Simulation summary

the reaction OC(O)CHC(O)O* → OC(O)CC(O)O* + H* on Pt(111) by rev-vdW-DF2 (remark: not checked against measurements) -> reaction energy with each species adsorbed separately 0.09 eV
elementary step Mo(cyclo[CCHCHCHCHCH])(ads) → Mo(ads) + cyclo[CCHCHCHCHCH](ads) on Mo(321) at an C precoverage of 7.2 nm⁻², 1.11 nm² cell by r2SCAN+rVV10//rev-vdW-DF2 (remark: this method puts whole depositions too far uphill; the surface itself rearranges; the layer rearranges into a higher form than its reference, and a lower one may exist) -> reaction energy with each species adsorbed separately 0.03 eV
hydrogenated amorphous carbon (a-C:H) with 36% H (modelled as C96H54), reaction C=C + HCl → C(Cl)-CH of one molecule with one C=C bond, at one 1.32 Å bond picked as typical, with the attacked C bonded to 3 C, and the double bond's other C to 1 H and 2 C at angles of 117° and 122° to the bond by PBE0-D3(BJ) on r2SCAN+rVV10 geometries (remark: the same calculation in r2SCAN+rVV10 missed its lab check on reaction energies; the glass is a bond-switching model) -> product-state energy with the free molecule plus empty glass as the zero of energy (negative = more stable) 0.40 eV
a-Si₂N₂O, reaction Si-N + CH3OH → Si-OCH3 + H-N of one molecule with one Si-N bond, at one 1.74 Å bond picked for a low product, with the attacked Si bonded to 1 O and 3 N, and the leaving N to 3 Si at angles of 115° and 121° to the bond by r2SCAN+rVV10 (remark: this method missed its lab check on reaction energies; a learned potential made the glass; the attacked bond doesn't fully break) -> product-state energy with the free molecule plus empty glass as the zero of energy (negative = more stable) -0.87 eV
the reaction H2O* → OH* + H* on Ru(0001) precovered with 1.9 (MeCp) per nm², 1.59 nm² cell by r2SCAN+rVV10//rev-vdW-DF2 (remark: not checked against measurements) -> reaction energy with each species adsorbed separately -0.75 eV
α-cristobalite SiO2(101) with 4.9 single silanols per nm², reaction O-BEt2* + O3 → O-BEt(OOOEt)* (oxidant's insertion; following O-H* + BEt3 → O-BEt2* + C2H6; the grafted B is bonded to one O of the surface), 1.63 nm² cell by r2SCAN+rVV10 (remark: not checked against measurements) -> reaction energy relative to the separated reactants -3.66 eV
CH₂CH* dissociation to C₂H₂* and H* on the Al/Rh-terminated RhAl(110) surface at a preadsorbed Al coverage of 15.8 nm⁻², 1.01 nm² cell by optB88-vdW//rev-vdW-DF2 (remark: not checked against measurements; the surface itself rearranges) -> reaction energy with each species adsorbed separately 0.17 eV
CH₃OH* → CH₃* + OH* on CO-precovered Ir(111) (7.8 CO/nm²), 1.03 nm² cell by RPBE//rev-vdW-DF2 (remark: not checked against measurements; the layer rearranges into a higher form than its reference, and a lower one may exist) -> reaction energy with each species adsorbed separately 0.56 eV
surface step ZrF₄* + AlCl₃* → AlCl₃F* + ZrF₃* at the Al-terminated (110) facet of D0_23-type ZrAl₃ by rev-vdW-DF2 (remark: this method puts whole depositions too far uphill) -> reaction energy with each species adsorbed separately 0.91 eV
I loss from SiFI₃* to give SiFI₂* and I* on the Si-terminated (210) facet of HfSi (axis convention b < c < a) by r2SCAN+rVV10//rev-vdW-DF2 (remark: not checked against measurements; an adsorbate has partly split) -> reaction energy with each species adsorbed separately -0.91 eV
bare rutile SnO2(110), etch step SOCl2(g) → Cl (on 1 Sn) + SOCl (on 1 O and 1 Sn) (SOCl2 breaking its S-Cl bond), 1.29 nm² cell by rev-vdW-DF2//r2SCAN+rVV10 (remark: not checked against measurements; sensitive to the slab's thickness) -> reaction energy from separated reactants to product -2.40 eV
bond scission in adsorbed TiF₃ yielding TiF₂* + F* on the Si/Ti-terminated (131) plane of the C54 polymorph of TiSi₂ (Miller indices for a < b < c) by optB88-vdW//rev-vdW-DF2 (remark: this method puts whole depositions too far uphill) -> reaction energy with each species adsorbed separately -0.06 eV